Computed values

Ti3Ca4O10 [I4/mmm] by N12 => hole effective mass m_h* harmonically averaged over directions 1.346 m_0
TeI4 [I41/amd], -2.4% biaxial strain in the (001) plane by r2SCAN+D3(BJ) (remark: doubtful) => hole effective mass m_h* harmonically averaged over directions 1.204 m_0
K6O2ClBr [Cmmm] by TASK => hole effective mass m_h* harmonically averaged over directions 1.888 m_0
Nb2SrS6 [P-31m] by r2SCAN => hole effective mass m_h* harmonically averaged over directions 0.646 m_0, 50th-percentile optical transition energy 2.769 eV
Al3Ga2Sc3P8 [Cmm2] by r2SCAN => hole effective mass m_h* harmonically averaged over directions 1.416 m_0
zinc tin trioxide (ZnSnO3) [R32] by rMS-RPBEl => hole effective mass m_h* harmonically averaged over directions 1.681 m_0
AlGa2P3 [Cm], at 3 GPa by WC => hole effective mass m_h* harmonically averaged over directions 0.320 m_0
SnMg2SiAs4 [I-4], +2% biaxial strain in the (100) plane, other dimensions held by r2SCAN => hole effective mass m_h* harmonically averaged over directions 0.249 m_0, 50th-percentile optical transition energy 3.986 eV, strain energy per atom 7.895 meV atom⁻¹, average in-plane normal stress (+ tensile, − compressive) 2.411 GPa